Computed values

[HSE06+D3(BJ)] In3GaSe3S [#8]: calculated band gap = 1.35 eV
[WC] Ti3W [Amm2] (remark: doubtful: it includes the strain energy of another functional's geometry): energy of formation = 0.03 eV per atom
[DFT (PBEsol)] CsAuHgTe2 [#67]: mean electron mass = 0.38 electron masses
[PET-OMAD-S (machine-learned potential)] Pb4CdSTe4 [#160]: elastic constant C44 = 26.47 GPa, Poisson's ratio (Hill average) = 0.330, longitudinal speed of sound in a polycrystal = 2.870 km/s, transverse speed of sound in a polycrystal = 1.446 km/s, elastic Debye temperature = 154.6 K
[PET-OMAD-S (machine-learned potential)] BiTeO [#139]: elastic constant C44 = 2.72 GPa, Poisson's ratio (Hill average) = 0.404
[r2SCAN meta-GGA] CdZnSn2O6 [R3] (remark: without LO-TO splitting): top optical phonon = 629 cm⁻¹
[HSE06 hybrid DFT] LaO2 [#2]: density of states within about 0.2 eV of the Fermi level = 0.249 states/eV per atom
[DFT (PBEsol)] CaLa2Ga3 [#123], ε_[001] = +1.2%, uniaxial (remark: without LO-TO splitting): top optical phonon = 177 cm⁻¹
[r2SCAN meta-GGA] Hf2TiV3In2C2 [#69]: density = 8.837 g/cm³, mean distance to the nearest neighbour = 2.254 Å, lattice constant a = 7.973 Å, lattice constant b = 8.460 Å, lattice constant c = 9.041 Å, mean distance from Ti to its 2 nearest neighbours = 2.154 Å
[vdW-DF2] AlB2-type ScB2: calculated band gap = 0.00 eV [expt.: band gap 0 eV (a metal, no gap)]
[r2SCAN meta-GGA] BaMgPH [#156]: mean electron mass = 0.43 electron masses
[r²SCAN+rVV10] Ni4GeSi [#123]: density of states within about 0.2 eV of the Fermi level = 0.363 states/eV per atom